Within r2SCAN+rVV10, Na_1 on Cu(100) (remark: this method missed its lab check on metal adatoms) is found to have an adsorption energy relative to the free atom (negative = bound) of -2.073 eV.